We ran LAK on WTeMo₂O₁₂ (space group #8) (remark: doubtful: it includes the strain energy of another functional's geometry) and found that its enthalpy of mixing ΔH_mix from the Cmm2 end members WMoO₆ and TeMoO₆ is 1.643 meV atom⁻¹.